DFT results

compound & symmetry & system & method & remark & result \\
\hline
*SiCl$_4$ → *SiCl$_3$ + *Cl on TaSi$_2$(10-12) (Si-terminated) & - & - & r2SCAN+rVV10//rev-vdW-DF2 & not checked against measurements & reaction energy (each species adsorbed separately) -1.07 eV \\
hexagonal lanthanum sesquioxide & P-3m1, No. 164 & $\mathrm{Si_{La}}$-$\mathrm{O_{i}}$, most stable configuration of each charge state & HSE & the pair may not be bound; the supercell may bias an open shell's anisotropy; not checked against measurements & transition level above the valence band top at a hydrostatic volume change of -1.5% (+2/+1) 1.091 eV; transition level above the valence band top at a hydrostatic volume change of +1.5% (+2/+1) 1.069 eV; transition level above the valence band top at -2% biaxial strain in the (001) plane (+2/+1) 1.062 eV; transition level above the valence band top at +2% biaxial strain in the (001) plane (+2/+1) 1.012 eV; transition level above the valence band top at -1% strain under uniaxial stress along [100] in the most favourable orientation (+2/+1) 1.042 eV; transition level above the valence band top at +1% strain under uniaxial stress along [100] in the most favourable orientation (+2/+1) 1.054 eV \\
bare W(110) & - & HfCl4 adsorbed on a full inhibitor layer of benzotriazole (bound by benzotriazole → C6H5N3*; 2.0 per nm²), 1.48 nm² cell & transition-state theory on r2SCAN+rVV10 & not checked against measurements; with estimated vibrations & Arrhenius activation energy of molecular desorption (250 °C) 1.37 eV; log10 of the prefactor of molecular desorption in s⁻¹ (250 °C) 18.3; log10 of the rate constant of molecular desorption in s⁻¹ (150 °C) 2.0; log10 of the rate constant of molecular desorption in s⁻¹ (250 °C) 5.1; log10 of the rate constant of molecular desorption in s⁻¹ (350 °C) 7.2 \\
rutile MgF2 & P42/mnm & P on F's site, in the growth that favours it most, with chemical potentials relative to the elements of -0.18 eV for P and -5.14 eV for F & r2SCAN with HSE06 band edges & not checked against measurements & formation energy with Fermi level at valence band top (charge +1) 0.34 eV; formation energy with Fermi level at valence band top (charge 0) 5.33 eV; formation energy with Fermi level at valence band top (charge -1) 12.02 eV; formation energy with Fermi level at valence band top (charge -2) 19.87 eV; formation energy with Fermi level in mid gap 5.08 eV \\
CO$_2$* on Ru(10-11) & - & - & r2SCAN+rVV10//rev-vdW-DF2 & the same calculation in rev-vdW-DF2 missed its lab check & adsorption energy (negative if bound) -1.14 eV; formation energy (against H2O(g), CH4(g) and H2(g)) 1.19 eV \\
Ir(111) with Au in a quarter of its top layer & - & - & r2SCAN+rVV10 & the added element's arrangement is assumed & work function 5.54 eV \\
SiO$_2$(101) (α-cristobalite) with a surface hydroxyl density of 4.9 nm⁻² in the form of single silanols & - & etch step (*O)2(*S)SiF + HCl(g) → (*O)(*S)SiClF + *OH (HCl breaking the Si-O back bond; S in place of one of the site's O neighbours), surface unit cell of 1.63 nm² & HSE06-D3(BJ)//r2SCAN+rVV10 & not checked against measurements & adsorption energy before reaction (negative if bound) -0.34 eV; reaction energy (from the separated reactants to the product) 0.78 eV; reaction energy (from the separated reactants to the product, at the best site found) 0.21 eV \\
TaN(001)/a-HfO$_2$/TaN(001) MIM structure with 4.8 added oxygen atoms per nm² & - & O atom (bonded to 2 Hf at 2.01 to 2.10 Å and 1 Ta at 2.38 Å; 1.8 Å from the defect's centre; 2.2 Å into the amorphous HfO2 from the electrode's outer plane) at an O vacancy (3.8 Å into the amorphous HfO2 from the electrode's outer plane) in a stack & PBEsol ΔSCF on r2SCAN geometries & atoms' shifts narrowly missed their lab check; one small model of the interface; the stack has a lower, rebuilt form; the oxide's binding energies are probably too high & core-level O 1s binding energy (from the Fermi level, calibrated to one measured line) 531.07 eV \\